Computed values

According to r²SCAN, Na diffusion via vacancies in ruthenium monosilicide [Pm-3m] (on Ru's site, paired with a vacancy of Ru) has a QTAIM (Bader) net atomic charge of Na at the saddle point of 0.75 e, a m_Na at the TS of 0 Bohr magnetons, a V_rel (saddle point) of 9.2 Å^3, a d_min(Na-Si) at the TS of 2.56 Å and a d_min(Na-Ru) at the TS of 2.88 Å.
According to r²SCAN, interstitial Na in amorphous TiB2 (relaxed from the largest voids, mean over sites) (remark: a learned potential made the glass) has a net atomic charge of Na from Bader analysis, saddle point of the easiest hop of 0.71 e, a Bader volume of Na at the transition state of the easiest hop of 6.3 Å^3, a local moment on the Na atom at the top of the lowest migration barrier of 0 Bohr magnetons and a closest-atom distance from Na at the transition state of the lowest-barrier diffusion hop of 2.16 Å.
According to r²SCAN, the Na-Hf pair (Na_i–Hf_Si) in α-quartz silicon(IV) oxide [P3221] (charge +1, atom: Na with 6 O at 2.23 to 2.48 Å and 2 Si at 2.81 to 2.87 Å, part of the defect) has a QTAIM atomic charge of Na in the ground state of 0.88 e.
According to r²SCAN, a Na substitutional (Na_Os) in osmium [P63/mmc] has a partial charge on sodium from Bader analysis of 0.74 e, a local magnetic moment on Na of 0 Bohr magnetons, an Ω_rel of 2.2 Å^3 and a shortest Na-Os interatomic distance of 2.73 Å.